Within r2SCAN, a random substitutional alloy of ZrIr0.25Pd0.75Ge (Pnma, No. 62) is found to have an enthalpy of formation of -0.9 eV/atom.
Within r2SCAN, BaCu8P4 (I4/m) is found to have an enthalpy of formation of -0.4 eV/atom.
A random substitutional alloy of TiAlO3 (P-1, No. 2) was studied in r2SCAN+U, where its mixing energy equals 59.6 meV atom⁻¹, its interaction parameter of mixing Ω_mix equals 0.596 eV per shared site, its theoretical density equals 4.23 g/cm^3 and its relative excess volume V^E/V_Vegard equals 0.3 %.
The V_O–V_O complex in wurtzite zinc(II) oxide was studied in HSE06 (remark: shallow levels aren't counted), where its most negative thermodynamically stable charge state equals 0 e.
Within DD-RSH-CAM, La on Sn's site in rutile SnO2 (P42/mnm) (remark: further charges may be stable) is found to have a no-phonon line energy for electron trapping by the defect in charge state 0 of 2.29 eV, a structural relaxation energy after a defect of charge 0 captures an electron of 1.40 eV, an average phonon energy ⟨ħω⟩ for electron trapping at a defect of charge 0 of 48 meV, a HR factor S, lower limit (e⁻ capture, charge state 0) of 29.2, a classical barrier for electron capture by multiphonon emission at a center of charge 0 of 0.14 eV and a free-to-bound emission peak (radiative electron capture, initial q = 0) of 0.89 eV.
Within r2SCAN, the (10-11) surface of AlB2-type MnB2 (P6/mmm) (ending in B over Mn) is found to have a surface formation energy of 1.7 J m⁻².
Within r2SCAN+rVV10, a (001)-oriented surface of barium orthothiosilicate (Ba2SiS4) (Pnma, No. 62) (outermost layer Ba, subsurface 2 S, BaS2, Si, Si and BaS, from the bulk band edges) is found to have an electron affinity χ of 1.3 eV.
Within HSE06, a (010)-oriented surface of calcium pyroniobate (Ca2Nb2O7) (Cmc21, No. 36) (outermost layer O, subsurface Ca and O, from the bulk band edges) is found to have a valence band maximum below the vacuum level of 7.7 eV.
Within r2SCAN+rVV10, a (111)-oriented surface of vacancy-ordered double perovskite cesium hexachlorotellurate (Fm-3m, No. 225) (outermost layer CsCl3, subsurface Te, from the bulk band edges) is found to have an electron affinity χ of 3.4 eV.
Within r2SCAN+U, a (100)-oriented surface of Ca2MnTa2O8 (C2/c, No. 15) (outermost layer half a plane of Mn, subsurface O) is found to have a surface formation energy of 0.8 J m⁻².
The point defect V_O in Sr2B5O9(OH)·H2O (P1, No. 1) (1a (0.44, 0.85, 0.92)) was studied in r2SCAN with HSE06 band edges (remark: further charges may be stable), where its zero-phonon line for hole capture in charge state 0 equals 3.70 eV, its dFC (hole capture, initial charge state 0) equals 2.50 eV, its mean phonon energy ħω for hole capture at q = 0 equals 95 meV, its S (Huang–Rhys, lower bound) for h⁺ capture at q = 0 equals 26.5, its classical hole capture barrier from the configuration coordinate diagram (initial charge 0) equals 0.14 eV and its vertical emission energy for radiative hole capture by the 0 state equals 1.20 eV.
A (110)-oriented surface of TaVO4 (C2/m, No. 12) (outermost layer O, subsurface O and V, from the bulk band edges) was studied in r2SCAN+U, where its valence band maximum below the vacuum level equals 5.4 eV.